Computed values

We ran LDA on ordered Cd₀.₆Zn₀.₄S₀.₄Te₀.₆ (space group Imm2) and found that its computed band-gap energy is 0.6 eV.

When Ruddlesden-Popper Ba₂SnO₄ (-1% [110] uniaxial strain) is calculated with rigid-ion Morse (force field), the strain energy per atom is 0.910 meV atom⁻¹ and the uniaxial tensile stress (negative in compression) is -1.807 GPa.